Simulation summary

## tetragonal SrMg2Si2 in I4/mmm, no. 139
r2SCAN results
states at the Fermi level: 0.22 per eV per atom

## tetragonal CaYPt2 in P4/mmm, no. 123
r2SCAN results
states at the Fermi level: 0.40 per eV per atom

## tetragonal Ba2CoPtN in P4/mmm, no. 123
r2SCAN results
states at the Fermi level: 0.18 per eV per atom

## orthorhombic La2RhSi3 in Fmmm, no. 69
r2SCAN results
states at the Fermi level: 0.25 per eV per atom

## Ti3Nb3Al2 in Pmmm
r2SCAN results
states at the Fermi level: 0.78 per eV per atom

## monoclinic SbTe3 in C2/m, no. 12
r²SCAN+rVV10 results
states at the Fermi level: 0.56 per eV per atom

## Na2Pa2HfSe6 in C2/m
r²SCAN+rVV10 results
states at the Fermi level: 0.59 per eV per atom

## rhombohedral Sr2NiGe in R3m, no. 160
r²SCAN+rVV10 results
states at the Fermi level: 0.83 per eV per atom